Computed values

Crystal & Case & Theory & Remark & ΔΔE_TS (covered − clean, each vs. gas phase) [eV] \\
\hline
the reaction N2O* → NO* + N* on Mo(110) precovered with 10.7 CO per nm² & 1.12 nm² cell & RPBE//rev-vdW-DF2 & the barrier may be too high, as the path starts above the reactants' lowest state; the clean surface's value is doubtful & 2.07 \\
Ir(acac)3* ⟶ Ir(acac)2* + acac* over Ir(111) at a precoverage of 3.7 CO nm⁻² & 1.61 nm² cell, acac: acetylacetonate & r2SCAN+rVV10//rev-vdW-DF2 & the same calculation in rev-vdW-DF2 missed its lab check on clean surfaces' barriers; the clean surface was searched harder than the layer; DFT didn't follow the whole path; the clean surface's value is doubtful & 0.48 \\
reaction Rh(hfac)(CO)2* → Rh(CF3C(O)CC(CF3)O)(CO)2* + H* on Rh(211) precovered with 4.5 Si per nm² & 1.78 nm² cell, hfac: hexafluoroacetylacetonate & optB88-vdW//rev-vdW-DF2 & the same calculation in rev-vdW-DF2 missed its lab check on clean surfaces' barriers; it binds differently on the clean surface & 0.22 \\
reaction Ru(chd)(CO)3* → Ru(chd)(CO)2* + CO* on Ru(10-15) precovered with 5.9 NH per nm² & 1.69 nm² cell, chd: 1,3-cyclohexadiene & optB88-vdW//rev-vdW-DF2 & the same calculation in rev-vdW-DF2 missed its lab check on clean surfaces' barriers; the layer rearranges into a higher form than its reference, and a lower one may exist; the search may have missed a lower arrangement of the layer; the clean surface was searched harder than the layer; it binds differently on the clean surface & 1.19 \\
dissociation of adsorbed SiH3Cl into SiH2Cl* and H* on Si-terminated WSi2(112) (tetragonal phase) bearing 4.8 CH3 per nm² & surface cell area 1.24 nm² & optB88-vdW//rev-vdW-DF2 & the same calculation in rev-vdW-DF2 missed its lab check on clean surfaces' barriers; the surface itself rearranges; the layer rearranges into a higher form than its reference, and a lower one may exist; the clean surface's value is doubtful; it binds differently on the clean surface & 1.05 \\
step SiHCl3* → SiHCl2* + Cl* on Si-precovered CsCl-type RuSi(110) (Ru/Si termination, 14.4 Si nm⁻²) & surface cell area 0.97 nm² & rev-vdW-DF2 & this method missed its lab check on clean surfaces' barriers; the surface itself rearranges; it binds differently on the clean surface; the clean surface's value is doubtful & 0.10 \\
the reaction RuCp2* → Ru(Cp)* + (Cp)* on Al-terminated RuAl(100) precovered with 2.5 (Cp) per nm² & 1.61 nm² cell & rev-vdW-DF2 & this method missed its lab check on clean surfaces' barriers; only an estimate, as no saddle converged; the clean surface's value is doubtful & 1.04 \\